Computed values

formula & space group & method & θ$_D$ from elastic constants [K] \\
\hline
MgV$_2$Se$_4$ & #12 & PBEsol & 332.2 \\
Hg4O2TeS & Cm & MACE-MPA-0 (machine-learned potential) & 116.2 \\